DFT results

According to HSEsol, a neutral Zr-site vacancy in trigonal Hf2Zr2TaS10 in P-3m1 (supercell size: 45 atoms) has a density of states N(E) averaged over approximately E_F ± 0.4 eV of 0.297 states/eV per atom.
At the rev-vdW-DF2 level, cubic CrAl7 in Fm-3m shows a density of states N(E) averaged over approximately E_F ± 0.4 eV of 0.521 states/eV per atom, a spin polarization P close to the Fermi level of -3.76 % and a maximum spin magnetic moment on a single atom of 2.716 μB.
At the hybrid DFT (HSE06) level, the (10-10) surface of hexagonal Zr2V3Pt in P6_3/mmc (13.2 Å thick film) shows a density of states N(E) averaged over approximately E_F ± 0.2 eV of 0.705 states/eV per atom.
According to DFT-PBEsol, the (100) surface of Ni2AuZn in I-4m2 (5.6 Å film) has an avg. NN distance r_NN of 2.547 angstrom, a slab thickness d between the centres of the outermost atoms of 3.800 angstrom and a minimum interatomic distance of 2.514 angstrom.
According to DFT-PBEsol, cubic Au3TaSe4 in P-43m has an isotropic Poisson ratio (VRH) of 0.284, a longitudinal sound velocity v_l (polycrystalline) of 2.663 km/s, a polycrystalline shear wave velocity of 1.463 km/s and a Debye temperature Θ_D from the average sound velocity of 161.5 K.
At the r2SCAN+rVV10 level, a neutral Ge-site vacancy (site 3 of 12) in monoclinic Ge3Si in Pm (64-atom supercell, Si-rich conditions) (remark: doubtful) shows a formation enthalpy of 3.19 eV.
At the DFT-PBEsol level, the (100) surface of orthorhombic Fe3PtNi2 in Pmma (5.5 Å thick film) shows a magnetic moment of 1.77 μB per atom.
According to HSE06+D3, a two-dimensional crystal of rhombohedral LuH2Br in R-3m (1-layer) has an energy of cleavage of 0.20 J/m².
According to DFT (r2SCAN), Hf incorporated on the Co sublattice in tetragonal Co2ZrSi2 in I4/mmm (substituted fraction x = 1/10) has an energy of substitution of 2.14 eV.
At the DFT (r2SCAN) level, the (11-20) surface of rhombohedral Co2PdNi5 in R3m (3.8 Å thick film) shows a workfunction of 4.39 eV.
According to hybrid DFT (HSE06), triclinic Sn3SbBi3 in P-1 has a density of states N(E) averaged over approximately E_F ± 0.4 eV of 0.460 states/eV per atom.
At the DFT-PBEsol level, a neutral N-site vacancy in orthorhombic dicobalt nitride (Co2N) in Pbcn (24-atom supercell, N-rich conditions) shows a formation enthalpy of 0.94 eV.
According to PET-OMAD-S (machine-learned potential), Pt4Ag in C2/m has a formation energy from the elements of 0.03 eV/atom.
According to r2SCAN+SOC, neutral antisite Ag on the Ta sublattice in hexagonal Ta2AgAl3 in P6_3/mmc (36 atoms per supercell, pure elements as reference) (remark: doubtful: it includes the strain energy of another functional's geometry) has a formation enthalpy of 2.25 eV.
At the hybrid DFT (HSE06) level, the (010) surface of monoclinic SnGe3Se3Te in Cm (4.1 Å thick film) shows an electron affinity χ of 3.72 eV.
At the SG4 level, a neutral Hf-site vacancy (site 1 of 4) in orthorhombic Hf4Nb2TiC7 in Imm2 (28 atoms per supercell, pure elements as reference) (remark: doubtful: it includes the strain energy of another functional's geometry) shows a formation enthalpy of 8.48 eV.
According to HISS, orthorhombic FeSc2Ge2 in Immm has a density of states N(E) averaged over approximately E_F ± 0.4 eV of 0.363 states/eV per atom, a spin polarization P close to the Fermi level of 26.37 % and a maximum spin magnetic moment on a single atom of 2.778 μB.
At the DFT-PBEsol level, neutral antisite Pd on the Se sublattice in cubic PdBiSe in P2_13 (supercell size: 24 atoms) shows a density of states N(E) averaged over approximately E_F ± 0.4 eV of 0.422 states/eV per atom.
At the DFT-PBEsol level, orthorhombic Rh3Sn in Fmmm (remark: doubtful: it relaxed to a cell whose proportions differ from the given one's by over 8%) shows a theoretical band gap of 0.00 eV.
At the HSE12 level, the (001) surface of LiInSi2O6 in C2/c (5.1 Å film) (remark: doubtful: it includes the strain energy of another functional's geometry) shows a surface energy σ of 1.33 J/m².
At the hybrid DFT (HSE06) level, a neutral O-site vacancy (site 1 of 3) in monoclinic CdSnGeO5 in C2/c (32 atoms per supercell, pure elements as reference) (remark: doubtful: it includes the strain energy of another functional's geometry) shows a formation enthalpy of 3.83 eV.
According to DFT-PBEsol, the (110) surface of tetragonal Mn4FePtNi4 in P4mm (6.1 Å thick film) has a surface energy σ of 2.13 J/m².
At the r2SCAN+rVV10 level, tetragonal Fe3Co in P4/nmm shows a density of states N(E) averaged over approximately E_F ± 0.4 eV of 0.409 states/eV per atom, a spin polarization P close to the Fermi level of -35.88 % and a maximum spin magnetic moment on a single atom of 2.929 μB.
According to DFT-PBEsol, Pt8Al in I4/mmm (remark: without LO-TO splitting) has a highest-frequency Γ mode without LO–TO splitting of 244 cm^-1.